We ran HSE06 on r²SCAN geometries on an O atom (bonded to 2 In, 1 Ga and 1 Zn; 2.86 Å from the defect) at an O vacancy holding one H (charge +1; as H on metal; the missing O was bonded to 1 In, 1 Ga and 1 Zn; nearest metals Zn at 1.9 Å, In at 2.1 Å, Ga at 2.7 Å, Zn at 3.4 Å and Zn at 3.4 Å) in low-density a-InGaZnO4 (ρ = 5.53 g/cm³) (remark: such values missed their lab check; a learned potential made the glass; includes a lasting rearrangement of the glass) and found that its NQCC C_Q for ¹⁷O is -2.51 MHz.
When the gas-phase dissociative electron attachment e⁻ + Rh(Me-amd) → Rh⁻ + Me-amd (Me-amd: N,N'-dimethylacetamidinato) is calculated with PBE0-D3(BJ)//ωB97X-D3(BJ) (remark: not checked against measurements; a ground state's spin is unsure; an atom's spin-orbit lowering may be too small), the thermodynamic threshold energy at 0 K is 1.83 eV.